According to MACE-MPA-0 (machine-learned potential), Zn substituting for Co in B20 CoSi in P213 (1 in 16) has a ΔE_sub of 2.61 eV.
At the PBE level, iron substituting for molybdenum (FeMo) in MoTi2Si6 in #21 (on 1 of 4 sublattice sites) shows a ΔE_sub of 1.35 eV.